a Si vacancy near the interface of SiO2 on 4H-SiC(11-20) (2.3 Å into the 4H-SiC from interface 1) was studied in HSE06 (remark: one site in one model; shallow levels aren't counted; the defect moves or rebonds away from this site; a broken-symmetry spin state), where its q(E<sub>F</sub> = E<sub>VBM</sub>), 4H-SiC equals 2 e and its q(E<sub>F</sub> = E<sub>C</sub>), 4H-SiC equals -3 e. The reaction H(g) + H* → H2(g) (abstraction by a radical) at a surface P atom on H-covered InP(001)-2×2 (one H on each dimer, 1.39 nm² cell) was studied in r²SCAN+rVV10, where its ΔE<sub>ZPE</sub> of the overall reaction, from separated reactants to separated products equals 0.04 eV. Within r²SCAN+rVV10, wurtzite-structure AlN containing 16.7 at.% magnesium and 16.7 at.% zirconium relative to total cations ((0001) film at +3% biaxial strain, one quasi-random Al32Mg8Zr8N48 cell) (remark: the same calculation in HSE06 missed its lab check) is found to have a calculated band gap E<sub>g</sub> (counting any defect levels) of 2.04 eV. Within r²SCAN-D4//rev-vdW-DF2, solid Zr(C7H13N2)2(NMe2)2 (C7H13N2 has SMILES CN=C(C)C=C(C)[N-]C) (molecular crystal, space group P21/c, 4 formula units per primitive cell) (remark: the same calculation in rev-vdW-DF2 missed its lab check on differences between like compounds) is found to have a static energy of sublimation ΔE<sub>sub</sub>, phonons and molecular vibrations excluded of 121.5 kJ mol⁻¹, an enthalpy of sublimation at 298 K, estimated as the static sublimation energy minus 2RT of 116.5 kJ mol⁻¹ and a D4 dispersion contribution to the static sublimation energy of 85.0 kJ mol⁻¹. Within PBEsol + Boltzmann transport with a constant mean free path, TaTe<sub>4</sub> (space group P4/mcc, tetragonal) (r2SCAN structure) (remark: not checked against measurements; without dispersion, so weakly bound layers or chains may lie too far apart) is found to have a Δρ<sub>⊥</sub>/ρ<sub>0</sub> (orbital, averaged over three axes, Bλ = 100 T·nm) of 1.7 %, a Δρ<sub>⊥</sub>/ρ<sub>0</sub> (orbital, averaged over three axes, Bλ = 1000 T·nm) of 42 %, an orbital Δρ/ρ (B ∥ I, three-axis average, Bℓ = 100 T nm) of 0.83 % and an orbital Δρ/ρ (B ∥ I, three-axis average, Bℓ = 1000 T nm) of 21 %. The reaction Sn* + 4 F* + 4 Al(CH3)3(g) → Sn vacancy + Sn(CH3)4(g) + 4 AlF(CH3)2(g) at a top Sn atom (originally bonded to 6 F) on SnF4(001) (1.65 nm² cell) was studied in r²SCAN+rVV10 (remark: this method missed its lab check on which materials etch), where its total reaction energy per atom removed equals -0.78 eV. Within PBEsol, a 3-atom Ru cluster on bare RuO2(110) (unreacted with the surface) (remark: the same calculation in r2SCAN+rVV10 missed its lab check; rests on an intact structure that is metastable against reacting with the surface; the slab's magnetism may be an artefact; the heaped form may be barely stable, or a saddle) is found to have an energy of the heaped or upright form less the flat-lying form of 1.05 eV. Within r²SCAN+rVV10, an amorphous HfO<sub>2</sub> surface with an initial OH density of 6.7 nm⁻², after uptake of 0.8 HCl nm⁻² (1.20 nm² cell) (remark: a rebuilt layer, which a real surface needn't reach; from a provisional projection; one patch of a glass that a learned potential made) is found to have a mean ICOHP for H-O pairs where the added H binds to 1 O of -7.79 eV and a mean H-O bond order (ICOBI) for added H bonded to 1 O of 0.58. Within r2SCAN, wurtzite AlN with Be on 8.33% of the cation sites and Sn on 8.33% of the cation sites (stress-free, one quasi-random Al40Be4Sn4N48 cell) (remark: the same calculation in r2SCAN+rVV10 missed its lab check) is found to have a square of the thickness-mode electromechanical coupling factor k<sub>t</sub> of 6.8 %. An O atom (bonded to 2 In and 2 Zn at 2.00 to 2.23 Å) in amorphous InGaZnO<sub>4</sub> with a low mass density of 4.75 g cm⁻³ (defect-free, quenched sample 6) was studied in LAK on r²SCAN geometries (remark: such values missed their lab check; a learned potential made the glass), where its ¹⁷O quadrupolar coupling constant C_Q equals -2.45 MHz. A surface Ru atom (bonded to H and 9 Ru, and to C of the adsorbate; 0.1 Å above the adsorbate-free surface's top heavy atom) beside reacted MeCHO (split into C2H3O (on Ru) and H (on Ru)) on adsorbate-free Ru (0001) facet (coverage 0.99 per nm²) was studied in r²SCAN+rVV10 (remark: other products may be lower), where its bonded Ru–H distance equals 1.84 Å, its shortest Ru–Ru bond equals 2.67 Å, its upper end of the Ru–Ru bond-length range equals 2.77 Å and its r(Ru_surf–C_ads) equals 2.02 Å. Within RPBE, a 5-atom Ag cluster on clean beta-phase Mo<sub>2</sub>N(001) (lowest form found, unreacted with the surface) (remark: the same calculation in r2SCAN+rVV10 missed its lab check) is found to have an energy gain per atom on clustering of isolated adatoms (positive if clustering is favorable) of 0.08 eV, an E/atom above the bulk metal of -0.03 eV and an average energy per atom needed to remove all atoms of the cluster from the surface to vacuum as free atoms of 2.04 eV. the reaction Ni(tmeda)(CH3)Cl* + H* → Ni(tmeda)Cl* + CH4* on Al/Ni-terminated NiAl(110) (tmeda: tetramethylethylenediamine) was studied in harmonic transition-state theory on optB88-vdW//rev-vdW-DF2 (remark: the same calculation in rev-vdW-DF2 missed its lab check on barriers; a bond is so stretched that an adsorbate may be little more than its pieces; a lower minimum lies just before the saddle), where its log10 k<sub>fwd</sub> (s⁻¹ per site, unit coverages) at 200 °C equals 13.0, its log10 k<sub>fwd</sub> (s⁻¹ per site, unit coverages) at 300 °C equals 13.1 and its log10 k<sub>fwd</sub> (s⁻¹ per site, unit coverages) at 400 °C equals 13.1. loss of one H atom from adsorbed CH<sub>3</sub>NH<sub>2</sub> to the surface, forming CH<sub>3</sub>NH* and H*, on Al-terminated RuAl(100) was studied in harmonic transition-state theory on rev-vdW-DF2 (remark: this method missed its lab check on barriers; the program warned about an electronic state), where its decadic logarithm of the forward rate coefficient in s⁻¹ at 200 °C equals 4.5, its decadic logarithm of the forward rate coefficient in s⁻¹ at 300 °C equals 5.9 and its decadic logarithm of the forward rate coefficient in s⁻¹ at 400 °C equals 7.0. the dissociative attachment of a free electron to HOBr (gas phase, products OH⁻ and Br) was studied in ωB97M-V//ωB97X-D3(BJ) (remark: not checked against measurements), where its 0 K thermochemical limit for the reaction equals 0.32 eV. Within r2SCAN, YNiSi (space group Pnma, orthorhombic) (r2SCAN structure, axes b < a < c) is found to have an areal ballistic conductance for transport normal to the (111) plane of 0.547 ×10¹⁵ S/m². The reaction C3H9OSi* + H2 → C3H10OSi + H* at a full inhibitor layer of (diethylamino)trimethylsilane (bound by SiMe3(NEt2) + H* → SiC3H9* + C4H11N; 2.7 per nm²) on amorphous Al<sub>2</sub>O<sub>3</sub> with 7.2×10¹⁴ OH/cm² (1.11 nm² cell, gas at 10 Pa) was studied in transition-state theory on HSE06-D3(BJ)//r²SCAN+rVV10 (remark: r2SCAN+rVV10 missed its lab check on layers' densities and losses; one patch of a glass that a learned potential made; the slab has a lower form), where its log₁₀ of the net reaction rate per surface site (s⁻¹) at 150 °C, side reactions ignored equals -19.1, its log₁₀ of the net reaction rate per surface site (s⁻¹) at 250 °C, side reactions ignored equals -14.0, its log₁₀ of the net reaction rate per surface site (s⁻¹) at 350 °C, side reactions ignored equals -10.7 and its log₁₀ of the net reaction rate per surface site (s⁻¹) at 450 °C, side reactions ignored equals -8.7. Within optB88-vdW//rev-vdW-DF2, C<sub>2</sub>H<sub>4</sub>* → CH<sub>2</sub>CH* + H* on N-precovered Al/Sc-terminated Al<sub>3</sub>Sc(111) (13.8 N/nm²) (1.16 nm² cell) (remark: the same calculation in rev-vdW-DF2 missed its lab check on clean surfaces' barriers; the surface itself rearranges; the layer rearranges into a lower form than its reference; the layer has a lower arrangement that the search missed; the barrier may be too high, as the path starts above the reactants' lowest state; counts from the reactant's rearranged layer; the top may be too high, as its layer is in a higher form than the reactant's; the layer is metastable) is found to have an activation barrier relative to the adsorbed reactant of 2.02 eV. Within PBE0-D3(BJ)//ωB97X-D3(BJ), the gas-phase EI fragmentation Co(SiCl<sub>3</sub>) + e⁻ → [SiCl<sub>3</sub>]⁺ + Co + 2e⁻ (remark: not checked against measurements) is found to have a 0 K thermochemical limit for the reaction of 10.54 eV. Within harmonic transition-state theory on r²SCAN+rVV10//rev-vdW-DF2, the reaction cyclo[C(CH3)CH2CH2CHCH]* → MeCpH* + H* on Ir(211) (MeCpH: 1-methylcyclopentadiene) (remark: the same calculation in rev-vdW-DF2 missed its lab check on barriers) is found to have a decadic logarithm of the forward rate coefficient in s⁻¹ at 200 °C of 13.0, a decadic logarithm of the forward rate coefficient in s⁻¹ at 300 °C of 13.0, a decadic logarithm of the forward rate coefficient in s⁻¹ at 400 °C of 12.9 and a log10 of the reverse rate coefficient in s⁻¹ per surface site at 300 °C, for unit coverages of the reacting species of 4.2. Within ωB97X-D3(BJ), gaseous MoCl4(OiPr) (name: tetrachloro(isopropoxo)molybdenum) is found to have a zero-point vibrational energy of 2.850 eV. Within transition-state theory on RPBE//r²SCAN+rVV10, the reaction Br* + H* → HBr(g) (recombinative desorption) at neighbouring atoms of two dimers in one row (Si-Br and Si-H) on otherwise hydrogen-terminated Si(001) 2x1 surface (2.36 nm² cell) (remark: r2SCAN+rVV10 missed its lab check on barriers; the products lie above the transition state) is found to have a log10[k(400 °C)/s⁻¹] of -5.5, a log10[k(600 °C)/s⁻¹] of -1.0, a log10[k(800 °C)/s⁻¹] of 1.8 and a log10[k(1000 °C)/s⁻¹] of 3.7. Within ωB97X-D3(BJ), the gas-phase silylation PtCl2(CO)2 + SiH2Cl2 → Pt(SiHCl2)Cl(CO)2 + HCl is found to have an entropy of the singlet transition state for step 1 of 2 relative to the separated reactants at 298 K and 1 bar of -168.1 J/(mol K) and a ΔE<sub>ZPE</sub> (separated reactants → transition state of singlet step 1 of 2) of -0.1 kJ mol⁻¹. Within r2SCAN, a defect pair of P at the Si position and B at the Si position in α-quartz SiO<sub>2</sub> (charge +1, C1 symmetry, local vibrational mode: the highest of 2, in a phonon gap) (remark: its lab check passed, but had no case like this) is found to have a harmonic frequency of 1000 1/cm, a harmonic local-mode frequency with boron-10 substituted for the defect's boron-11 atom of 1010 1/cm and a harmonic LVM frequency with one ¹⁶O located 1.44 Å from the defect B replaced by ¹⁸O of 966 1/cm. Within PBE0-D3(BJ), the gas-phase reaction Mg(NEt2)2 + H2O → Mg(NEt2)(OH) + HNEt2 (remark: not checked against measurements) is found to have a reaction enthalpy ΔH<sub>r</sub> at T = 298 K of -49.1 kJ mol⁻¹ and a reaction entropy at a temperature of 298 K and a pressure of 1 bar of 46 J/(mol K). A defect pair of an O vacancy and an O vacancy in ordered Hf<sub>0.5</sub>Zr<sub>0.5</sub>O<sub>2</sub> (space group Pc, monoclinic) (polar orthorhombic phase, Hf and Zr in alternate (001) planes, charge +1, spin 1/2, on the O site with 1 Hf and 2 Zr at a mean 2.11 Å and the O site with 2 Hf and 2 Zr at a mean 2.19 Å, about C1 symmetry, nucleus: O with 2 Hf at 2.06 to 2.11 Å and 1 Zr at 2.11 Å, 3.29 Å from the atom with the most spin) was studied in r²SCAN on HSE06 geometries, where its ¹⁷O quadrupolar coupling constant C<sub>Q</sub> equals 1.05 MHz and its Voronoi spin population of the atom equals 0.036 electrons. the reaction Nb(N(CH3)2)4* → Nb(N(CH3)2)3* + N(CH3)2* on Si-terminated NbSi2(10-12) was studied in rev-vdW-DF2, where its d(Nb–N) at the transition state for the bond being cleaved equals 2.94 Å, its abs(ν<sub>imag</sub>) at the TS, rigid slab equals 176 1/cm, its transition-state net Bader charge of the adsorbate equals -0.61 e and its ZPE correction to E<sub>a</sub>,fwd equals -0.02 eV. Within ωB97M-V//ωB97X-D3(BJ), gas-phase fragmentation of the TiHF⁻ anion to TiH⁻ and atomic fluorine (remark: not checked against measurements; a ground state's spin is unsure; spin-contaminated) is found to have a fragmentation energy at 0 K of 6.33 eV. Within LAK + defect scattering theory, O at an interstitial site in WSi<sub>2</sub> (space group I4/mmm, tetragonal) (remark: not checked against measurements; only the initial slope, as a whole at.% may add far less) is found to have a direction-averaged residual resistivity per atomic percent in the dilute limit of 36.2 μΩ cm per at.%. Within optB88-vdW//rev-vdW-DF2, the reaction MoHCp(CO)2* → MoCp(CO)2* + H* on Mo(110) (remark: this method puts whole depositions too far uphill) is found to have an energy of reaction with all species adsorbed separately of -0.37 eV. the gas-phase dissociative electron attachment e⁻ + Nb(NtBu)H3 → Nb(NtBu)H2 + H⁻ was studied in PBE0-D3(BJ)//ωB97X-D3(BJ) (remark: not checked against measurements), where its 0 K thermochemical limit for the reaction equals 2.33 eV. Within r²SCAN ΔSCF on HSE06 geometries, a Si atom (bonded to 3 Si at 2.35 to 2.51 Å; 1.9 Å from the defect's centre; 5.8 Å into the Si from the interface) at a Si vacancy (charge 0; 5.1 Å into the Si from the interface) in a stack of Si4O5N2 on Si(001) (remark: atoms' shifts narrowly missed their lab check; one small model of the interface; the frozen core made Si's shifts 12% too large in test molecules) is found to have a Si 2p core-level shift relative to the mean binding energy inside defect-free Si of 0.16 eV.